When ScZr₃N₄ (Pm3̄m, cubic) is calculated with DFT (r2SCAN), the r2SCAN pairing gap variation over the Fermi surface, with spin-orbit correction if any is 58 %, the clean-limit London penetration depth (r2SCAN, with any spin-orbit correction) is 32 nm, the clean-limit coherence length (r2SCAN, with any SOC correction) is 150 nm, the λ⟨ω²⟩ (r2SCAN, with any SOC correction) is 1085 meV² and the logarithmically averaged phonon energy ħω_log is 34.7 meV.